Calculated properties

According to r2SCAN, GeTe₃ (P4/mmm, #123) (remark: doubtful: the k-mesh, or the interpolation on it, may be too coarse) has a DOS within ~0.2 eV of EF of 0.364 states/eV per atom and a mean Fermi speed of 12.02 10⁵ m/s. At the TM level, In2SbS (P4/mmm) shows a V/N of 24.6 Å³/atom.